First-principles data

compound	symmetry	functional	ħω_p [eV]	RMS Fermi velocity [×10⁵ m/s]	ρλ [×10⁻¹⁶ Ω m²]	smallest intraband plasma frequency [eV]	maximum plasma frequency [eV]	ρλ product along the best axis [×10⁻¹⁶ Ω m²]
ZrPt5Sb	P4/mmm	r2SCAN meta-GGA	2.99	3.74	22.6	2.74	3.11	21.2
Ca2Cu3In	Fmmm	r2SCAN meta-GGA	5.29	6.36	12.1	4.51	5.69	10.7
HfZr2Ni	Cmcm	r2SCAN meta-GGA	2.65	2.15	16.7	2.26	2.99	13.6
TaPdPt4	C2/m	r2SCAN meta-GGA	4.10	4.29	14.4	3.64	4.69	12.8
Ta2CSb2	R-3m	r²SCAN+rVV10	5.20	7.03	14.2	1.06	6.32	9.71
Ba8InAl2	Immm	r2SCAN meta-GGA	1.48	2.80	67.8	1.24	1.79	50.3
AgPd2Rh3Se8	R3m	r2SCAN meta-GGA	2.27	2.56	25.9	2.18	2.31	24.3
TiNb2Sn	P42/mmc	r2SCAN meta-GGA	3.39	2.64	12.5	3.35	3.48	11.7
Ca5(PO4)3	P63/m	r2SCAN meta-GGA	1.18	4.10	149	0.15	2.03	50.1
LaYZn2Ge2	P63/mmc	r2SCAN meta-GGA	2.30	5.11	48.8	1.88	2.48	42.5
Mn2CoNi	P4/mmm	r2SCAN meta-GGA	3.98	3.82	15.0	3.83	4.05	14.1
ScRh2Cu	P4/mmm	r2SCAN meta-GGA	5.07	3.72	8.12	4.52	5.33	7.30
Ba4Ag3Au	Pm	r2SCAN meta-GGA	2.54	3.68	29.7	2.33	2.80	25.4
Sr4Ca3	Immm	r2SCAN meta-GGA	1.73	3.55	69.7	1.66	1.76	60.7
ScHfAu2Ga2	P-6m2	r2SCAN meta-GGA	3.47	4.08	19.3	3.13	4.05	13.2
KPt(PO4)2	P-3	r2SCAN meta-GGA	0.76	1.05	127	0.27	0.91	94.4
hexagonal cobalt monoselenide	-	r2SCAN meta-GGA	5.37	5.84	11.0	4.69	6.52	7.34
BaPd2PtAs2	I4/mmm	r2SCAN meta-GGA	4.56	6.72	16.7	3.64	5.99	10.3
Pd6AgZn5	Immm	r2SCAN meta-GGA	6.35	10.5	13.3	5.37	7.62	9.36
BaCuGe2	R-3m	r2SCAN meta-GGA	4.14	7.12	21.1	3.40	4.46	18.9
LaMg4Ir	Pmma	r2SCAN meta-GGA	3.40	4.65	21.3	2.68	4.26	14.4
Mg5Ni6Ge	Immm	r2SCAN meta-GGA	4.97	4.63	9.86	4.74	5.39	8.78
Sc4BS3	Cmmm	r2SCAN meta-GGA	3.73	6.30	22.4	3.56	3.89	21.2
Fe3Co	Cmcm	r2SCAN meta-GGA	6.07	7.45	11.6	5.84	6.29	10.5